First-principles data

At the PBE level, a two-dimensional crystal of ordered InSe<sub>0.5</sub>S<sub>0.5</sub> (uniaxial Δa/a<sub>0</sub> = +4.8%, with a the shortest lattice vector) shows an E<sub>strained</sub> − E<sub>unstrained</sub> of 10.40 meV per atom and a uniaxial stress (tension positive) of 2.108 N/m. According to MACE-MPA-0 (machine-learned potential), PbZnSSe in Amm2 (remark: doubtful: it includes the strain energy of another functional's geometry) has a ΔH<sub>f</sub> of -0.34 eV per atom. At the PET-OMAD-S (machine-learned potential) level, orthorhombic perovskite CsCaI<sub>3</sub> shows an average volume per atom of 42.2 Å³ per atom. According to PBE, a sheet of ZrTiP2Cl2 (+0.5% biaxial strain in its plane) (remark: doubtful) has an electron work function of 5.56 eV. At the PBE level, rhombohedral VTaCSi in R3m (+1% [0001] uniaxial strain) shows an a of 3.028 angstrom, a lattice constant c of 19.67 angstrom, a volumetric mass density of 8.674 g/cm³, an average nearest-neighbour interatomic distance of 2.232 angstrom, a shortest C–neighbor distance in the first coordination shell of 2.028 angstrom and a distance from carbon to the furthest atom in its first coordination sphere of 2.173 angstrom. According to PW91, cubic NiAl in P2<sub>1</sub>3 has a D(E) averaged from about 0.2 eV below to about 0.2 eV above E<sub>F</sub> of 0.305 states/eV per atom. At the PBE level, orthorhombic MgZn<sub>2</sub>O<sub>3</sub> in F222 shows an average volume per atom of 12.3 Å³ per atom. According to PBEsol, tetragonal LaCuOS in P4/nmm has a ΔH<sub>f</sub> of -2.12 eV per atom. At the PBE0@PBE level, trigonal ordered SnS<sub>1.5</sub>Se<sub>0.5</sub> in P3m1 (+0.5% (0001) biaxial strain) shows a calculated electronic band gap of 2.04 eV. According to LDA, hexagonal MgBi in P-6m2 (-2% (0001) biaxial strain) has an average volume per atom of 26.0 Å³ per atom. According to MACE-MPA-0 (machine-learned potential), orthorhombic SrZnOTe in Cmcm (remark: without LO-TO splitting) has a highest phonon wavenumber at q = 0 (without LO–TO splitting) of 590 cm^-1. According to GFN1-xTB (tight binding), a two-dimensional crystal of ordered MoSe<sub>1.5</sub>S<sub>0.5</sub> has a lowest zone-center optical phonon frequency (negative if imaginary) of 92.14 cm^-1. At the MACE-MPA-0 (machine-learned potential) level, orthorhombic V<sub>2</sub>O<sub>5</sub> in Cmmm (cell parameters taken from Ta<sub>2</sub>O<sub>5</sub>) shows a lowest zone-center optical phonon frequency (negative if imaginary) of -558.4 cm^-1. At the HSE03 level, a two-dimensional crystal of CaH<sub>4</sub>HgO<sub>4</sub> shows a calculated electronic band gap of 3.04 eV. At the PBEsol level, monoclinic ordered Nb<sub>0.25</sub>Ta<sub>0.75</sub>P in Pm (-2.4% [100] uniaxial strain) shows an average volume per atom of 15.6 Å³ per atom. According to PBEsol, PbCdGeS4 in I-4 (+1.2% biaxial strain in the (001) plane) has an average volume per atom of 27.2 Å³ per atom.